- TaRbF₆ [Fm3̄m, No. 225]: r2SCAN static dielectric constant κ 3.4
- ordered Rb₀.₇₅Na₀.₂₅I [Cmmm, No. 65]: r2SCAN static dielectric constant κ 6.8
- TaCs₃S₄ [I4̄3m, No. 217], using the Tl₃TaS₄ cell parameters: PBEsol static dielectric constant κ 7.2
- ZnHOF [Cm]: r2SCAN static dielectric constant κ 6.9
- AlNaSiSe₄ [I4̄, No. 82]: PBEsol static dielectric constant κ 8.7
- Zn₂CdMgTe₃S [Cm, No. 8]: PBEsol (remark: doubtful) static dielectric constant κ 10.6
- RbCdYBr5Cl [P1], +2% uniaxial strain along [001], other dimensions held: r2SCAN static dielectric constant κ 6.7
- SrTeF6 [C2/m]: PBEsol static dielectric constant κ 6.2
- BiLaO₂Se [P2₁/m, No. 11], -3% [001] uniaxial strain: r2SCAN static dielectric constant κ 26.9
- LaRbO₂ [P6₃/mmc, No. 194]: PBEsol static dielectric constant κ 18.3
- ZnSrO₂ [P3₁21, No. 152]: r²SCAN+D4 static dielectric constant κ 14.3
- ordered Al₀.₂₅In₀.₇₅O [Amm2, No. 38]: PBEsol (remark: doubtful) static dielectric constant κ 10.5
- SnLiCsCl₆ [P312, No. 149]: PBEsol static dielectric constant κ 6.2
- V₃NbO₁₀ [P1, No. 1]: PBEsol static dielectric constant κ 17.8
- CsNO₃ [Pmmn, No. 59], (100) in-plane biaxial strain of -1%: SOGGA static dielectric constant κ 6.4; vs lab value: unstrained CsNO3 (phase not stated): static permittivity 8.3 (single crystal, along c, 298 K, at 500 kHz)
- Be₂SrPAs [I4mm, No. 107]: PBEsol (remark: doubtful) static dielectric constant κ 30.6
- PbCa₄O₅ [I4/m, No. 87]: PBEsol static dielectric constant κ 32.3
- TlLi₂SbO₄ [I4̄2m, No. 121], using the Li₂TlAsO₄ cell parameters: r2SCAN static dielectric constant κ 13.3
- AlSiCN [P3m1], +1.2% biaxial strain in the (0001) plane: r2SCAN static dielectric constant κ 9.6
- orthorhombic In₂Ba₂O₅, under uniaxial strain of +2.4% in the [100] direction, other dimensions fixed: PBEsol (remark: doubtful) static dielectric constant κ 17.4
- ordered Mg₀.₅Zn₀.₅O [Pmc2₁, No. 26]: r²SCAN+D3(BJ)-ATM static dielectric constant κ 6.9
- PbAl₂BaO₆ [R3̄, No. 148]: PBEsol static dielectric constant κ 11.4
- PbGe₂F₆ [C2/m, No. 12]: PBEsol static dielectric constant κ 17.8
- Cd₂ZnBeS₂Se₂ [Pm, No. 6]: PBEsol static dielectric constant κ 9.7
- CaHN [I4mm]: r²SCAN+D3(BJ) static dielectric constant κ 13.2
- Mg2AgInSe4 [I-42m], +1.5% biaxial strain in the (100) plane, other dimensions held: r2SCAN static dielectric constant κ 8.5
- Pd₄Y₃LaO₁₀ [Pm, No. 6], (001) in-plane biaxial strain of +2.4%: r2SCAN static dielectric constant κ 19.1
- Au₃Rb₂KCs₃Cl₃ [Cm, No. 8]: r²SCAN+D4 static dielectric constant κ 5.6
- Bi₂BeCs₄ [R3̄m, No. 166]: r2SCAN (remark: doubtful) static dielectric constant κ 8.1
- MgRb₂GeTe₄ [I4̄2m, No. 121], +1.6% (100) biaxial strain, out-of-plane dimension fixed: r2SCAN (remark: doubtful) static dielectric constant κ 8.6
- MgRaPH [P3m1, No. 156], (0001) in-plane biaxial strain of -1%: r²SCAN+D3(BJ) static dielectric constant κ 13.5
- K₅H₄F [R3̄m, No. 166]: r²SCAN+D3(BJ) static dielectric constant κ 6.4